First-principles data

crystal  space group  case  theory  remark  result
boundary diffusion of Cl along the Σ5 (001) TGB in face-centered cubic Cu  -  -  PBEsol  the same calculation in r2SCAN missed its lab check  total activation energy for diffusion along [310] 0.97 eV; total activation energy for diffusion along [1̄30] 0.97 eV
amorphous Si₂N₂O network  -  reaction Si-N + CH3OH → Si-OCH3 + H-N of one molecule with one Si-N bond, one reaction site picked for a low-lying product, bond length 1.74 Å, first shell of the attacked Si: 1 O and 3 N, of the leaving N: 3 Si at 115° and 121° to the bond  r2SCAN on r2SCAN+rVV10 geometries  not checked against measurements; a learned potential made the glass; other bonds change too  ΔE(free molecule + empty glass → pre-reaction complex) 0.39 eV
HCO adsorbed on Ir(211) precovered with 1.6 (Cp) per nm²  -  1.82 nm² cell  rev-vdW-DF2  -  Bader charge on the adsorbate (net) -0.38 e; ΔWF on adsorption -0.03 eV; highest unscaled harmonic adsorbate frequency ω_max 2875 cm-1
Ta₄N₃  I4/mmm, No. 139  point defect Fᵢ, p(F₂) = 1 bar, compound formation neglected  PBEsol on rescaled r2SCAN geometries  not checked against measurements  log10 of the fluorine solubility (atoms per host atom) at 100 °C -5.3; log10 of the fluorine solubility (atoms per host atom) at 400 °C -4.9; log10 of the fluorine solubility (atoms per host atom) at 800 °C -4.6
MFM capacitor at V = 0 (film: Pca21 Hf₀.₅Zr₀.₅O₂ (001), both electrodes: TiN (111) with Ti termination)  -  8 cation planes thick, ordered alloy, at -1% biaxial strain, rock-salt TiN strained to fit the film, abrupt single-domain model, polarization counted from cubic fluorite  TASK on r2SCAN+rVV10 geometries  not checked against measurements  electric field in the film perpendicular to the interfaces (positive in the polarisation direction) -0.1 MV/cm
amorphous form of In₂O₃  -  O atom (bonded to 3 In; 3.77 Å from the defect) at an O vacancy with one H 2.8 Å away (charge -1; as H on metal; the missing O was bonded to 4 In; the metals nearest to the vacant site are In at 1.8 Å, In at 2.1 Å, In at 2.1 Å, In at 2.6 Å and In at 3.7 Å)  r2SCAN  not checked against measurements; a learned potential made the glass; it may ionize in a larger cell; metals trap two of the electrons, and in HSE06 such forms are almost never as stable as charge +1; without the cell's charged background, about 0.2 eV higher per unit of positive charge; with the core hole its sign may differ  O 1s XPS binding energy shift (initial-state approximation) referenced to the mean of all O sites in the defect-free film -0.24 eV; O 1s binding energy shift in the initial-state approximation, relative to the same atom without the defect 0.05 eV
monoclinic HfO₂  -  Ca_Hf-Fᵢ, net spin moment: 1 μB for charge -2, 0 μB for charge -3, metastable defect configuration for charge -2  DD-r2SCAN  one charge is never the lowest (negative U); the host also self-traps holes; such values missed their lab check  classical (Franck-Condon) emission energy for radiative hole capture at charge -3 0.79 eV; vertical hole photoionization energy of the defect in charge state -2 4.10 eV
AlN  -  point defect Mo_Al, charge -1, spin 2, about C1 symmetry, nucleus: Mo with 4 N at 2.11 to 2.18 Å, part of the defect and with the most spin  PBEsol on HSE06 geometries  not checked against measurements  ⁹⁵Mo quadrupolar coupling constant C_Q -10.9 MHz
RhSi  Pnma, No. 62  anti-site disordering, long-range order parameter S = 0.50, with 1 fully ordered and 0 fully disordered  r2SCAN on PBEsol geometries  the lattice partly rebuilt itself on relaxing; a cell changed shape, which a film might not allow; not fully relaxed  rough proportion of the projected density of states (PDOS) at the Fermi energy due to silicon 13 %; rough proportion of the projected density of states (PDOS) at the Fermi energy due to rhodium 87 %
[Mg(C₆H₅O₇)(OH)(H₂O)₂]²⁻ dianion in the aqueous phase  -  octahedral, singlet, ligand bound by 1 alcohol OH and 2 carboxyl O, protonated at coordinated alcohol O; ligand, in any protonation state: citrate  ωB97M-V/SMD//B3LYP-D4 with no outer waters  -  minimum Wiberg bond order between Mg and a carboxyl O of the ligand 0.09; highest Wiberg bond index for coordination of the ligand's carboxyl oxygen to magnesium 0.10; Mg–OH (ligand alcohol) Wiberg bond order 0.08; WBO(Mg–OH) 0.14; Wiberg bond index (WBI) of the Mg–water bond 0.08
reaction Mo(N(CH3)2)2* → Mo(CH3NCH2)(N(CH3)2)* + H* on Si-terminated Mo5Si3(110)  -  -  harmonic transition-state theory on RPBE//rev-vdW-DF2  -  log₁₀ of the forward rate constant k_f (s⁻¹) at 200 °C 7.3; log₁₀ of the forward rate constant k_f (s⁻¹) at 300 °C 8.3; log₁₀ of the forward rate constant k_f (s⁻¹) at 400 °C 9.0; log10 k_b (s⁻¹ per site, unit coverages) at 300 °C 3.4
Si(100)-(2×1):H (one H per dimer atom)  -  reaction Si-H* + SiH2Me2 → Si-SiHMe2* + H2 (ligand exchange on a hydrogen-ended surface), in-plane supercell area of 1.18 nm²  transition-state theory on HSE06-D3(BJ)//r2SCAN+rVV10  not checked against measurements  log10 of the pseudo-first-order rate constant (s⁻¹) for reaction of a free site with the gas at 1 Torr and 100 °C -22.7; log10 of the pseudo-first-order rate constant (s⁻¹) for reaction of a free site with the gas at 1 Torr and 200 °C -17.4; log10 of the pseudo-first-order rate constant (s⁻¹) for reaction of a free site with the gas at 1 Torr and 300 °C -13.9; log10 of the pseudo-first-order rate constant (s⁻¹) for reaction of a free site with the gas at 1 Torr and 400 °C -11.4; lg(k/s⁻¹) for passage over the barrier from the adsorbed state at 100 °C -16.6; lg(k/s⁻¹) for passage over the barrier from the adsorbed state at 200 °C -10.4
fragmentation of adsorbed WOF₄ into adsorbed WOF₃ and one fluorine adatom on the Si-terminated (112) face of tetragonal WSi₂ with silicon predeposited at an areal density of 14.5 atoms/nm²  -  in-plane cell area 1.24 nm²  r2SCAN+rVV10//rev-vdW-DF2  the same calculation in rev-vdW-DF2 missed its lab check on clean surfaces' barriers; the search may have missed a lower arrangement of the layer; the clean surface's value is doubtful; it binds differently on the clean surface  TS energy shift, covered minus clean surface, gas-referenced 0.40 eV
α-quartz SiO2(0001) with 9.7 F per nm², after replacing 2.8 O per nm² by 2 F each  -  reaction O(surface) + 2 HF(g) → 2 F(surface) + H2O(g), 1.44 nm² cell  RPBE//r2SCAN+rVV10  not checked against measurements  mean reaction energy between zero coverage and this coverage -0.67 eV; mean ΔE_rxn from 2.1 nm⁻² up to this coverage -0.73 eV
β-Ga₂O₃ (C2/m) with substitutional Te_Ga at a concentration of 1.6×10²¹ cm⁻³ (4.17% of Ga sites)  -  periodic neutral impurity centers of C_1h symmetry, 6 O in the first coordination shell, pristine r2SCAN lattice vectors, non-SOC calculation  TASK on r2SCAN geometries  not checked against measurements; another form is close in energy, and other methods may prefer it  mean energy of the majority-spin Te p level in the conduction band (above the valence band edge) 6.26 eV; bottom of the majority-spin Te p level in the conduction band (above the valence band edge) 5.76 eV; top of the majority-spin Te p level in the conduction band (above the valence band edge) 6.98 eV; filling of the majority-spin Te p level in the conduction band 0.0 %; share on Te of the majority-spin Te p level in the conduction band 39 %
BN  F-43m  Mg on B's site, charge 0, spin 1/2, about C3v symmetry, nucleus: Mg with 4 N at 1.82 to 1.87 Å, part of the defect, 1.87 Å from the atom with the most spin  DD-PBE0 on HSE06 geometries  -  ²⁵Mg quadrupolar coupling constant C_Q 17.0 MHz; ∫(ρ↑ − ρ↓) dV over the atom's Voronoi cell 0.025 electrons
H_i near the interfaces of the HfO₂/SiO₂/Si(110) stack  -  1.2 Å into the Si from interface 1, the upper (110) face of Si against SiO2, bonded to 1 O at charge +1, bonded to 1 Si at charge -1  r2SCAN  one site in one model; its depth differs with its charge; the same calculation in HSE06 missed its lab check  effective correlation energy U_eff at charge state 0 0.03 eV
hydroxylated α-Al₂O₃(11̄02) (4.1 terminal OH/nm², 4.1 bridging OH/nm²)  -  surface Al atom (bonded to 6 O; 1.7 Å below the adsorbate-free surface's top heavy atom) beside reacted HBr (split into Br (on Al) and H (on O)), surface concentration Γ = 0.82 nm⁻²  PBEsol ΔSCF on r2SCAN+rVV10 geometries  its lab check passed, but had no case like this; its calibration, in a metal, may not carry over; other products may be lower  Al 2p3/2 BE (vs. E_vac of the adsorbate-free surface, one-point calibration to experiment) 78.96 eV
normal spinel Al₂MgO₄  -  point defect Siᵢ  DD-RSH-CAM  a lower state may be missing; this method missed its lab check on levels  zero-phonon energy for hole capture at a centre of charge -1 7.31 eV; E_rel (h⁺ capture at q = -1) 1.27 eV; avg. phonon energy (h⁺ capture at q = -1) 80 meV; lower bound on the HR factor for hole capture at charge -1 15.9; classical NMP hole-capture barrier (initial charge state -1) 7.16 eV; PL band maximum ħω_max for radiative capture of a VBM hole in charge state -1 6.04 eV
hexagonal La₂O₃  P3̄m1, No. 164  Sr_La-V_O, charge 0, spin 1/2, on the O site with 6 La at a mean 2.73 Å, about Cs symmetry, nucleus: Sr with 6 O at 2.38 to 2.87 Å, part of the defect, 5.65 Å from the atom with the most spin  HSE06  the isotropic part lacks core polarization  isotropic ⁸⁷Sr hyperfine coupling constant -20.2 MHz; ⁸⁷Sr anisotropic hyperfine coupling b (A∥ = a + 2b) -2.95 MHz
Co impurity at the fcc Rh Σ9 (114)[11̄0] symmetric tilt GB  -  substitutional (Rh replaced), solute loading 3.26 atoms per nm²  LDA + Landauer transport  the same calculation in r2SCAN missed its lab check on pure metals' clean boundaries; the functionals differ widely on the added resistance; what a magnetic solute adds depends strongly on the functional; may not be converged  solute contribution to the specific grain boundary resistance 0.031 fΩ m²; resistance–area product (RA) 0.448 fΩ m²; mean reflection coefficient for electrons 51.4 %; area-normalized Landauer conductance 1.147 ×10¹⁵ S/m²
In-Zn-O in the amorphous phase (In:Zn at. ratio 1:2)  -  Zn atom (with a share of the trapped electrons; neighbours O at 1.98, 2.03 and 2.04 Å; nearest metal Zn at 2.35 Å; 2.24 Å from the defect) at interstitial H (charge -1; as a hydroxyl; nearest metals Zn at 2.2 Å, In at 2.5 Å, Zn at 2.5 Å, Zn at 2.6 Å and Zn at 2.7 Å)  HSE06 ΔSCF on r2SCAN geometries  not checked against measurements; a learned potential made the glass; it may ionize in a larger cell; metals trap two of the electrons, and in HSE06 such forms are almost never as stable as charge +1; includes a lasting rearrangement of the glass; without the cell's charged background, about 0.2 eV higher per unit of positive charge  Zn 2p XPS binding energy shift vs. the mean over Zn atoms in the defect-free film -0.24 eV
Y impurity replacing Hf at the 180° DW on (010) in the polar o-phase (Pca2_1) of Hf₀.₅Zr₀.₅O₂  -  tetragonal pattern retained, polar layers in registry, alternating cation planes along c, -1% biaxial strain perpendicular to the polar axis, charge state -1, defect at fractional (0, 0, 0) of the non-polar parent, 53 Å² of wall area per defect, wall motion with oxygen remaining inside its cation tetrahedron  r2SCAN+rVV10  not checked against measurements; the wall slides freely from some places; uncorrected for its images' field, which can attract the wall  largest overall uphill energy for the domain wall to get past the defect, easier of the two directions 0.349 eV; overall migration barrier of the domain wall past the defect in the harder direction 0.519 eV
bare Al(111)  -  Cl atom (bonded to Al of the surface) of the adsorbed product of the step AlCl3 → AlCl2* + Cl*, coverage 0.91 per nm²  r2SCAN on r2SCAN+rVV10 geometries  the product may have lower forms  ground-state QTAIM charge of Cl -0.82 e; Bader charge on Cl in the core-hole state, including the charge of the hole -0.10 e; gain in QTAIM electron population of the adsorbate due to the core hole (exaggerates the charge transfer) 0.40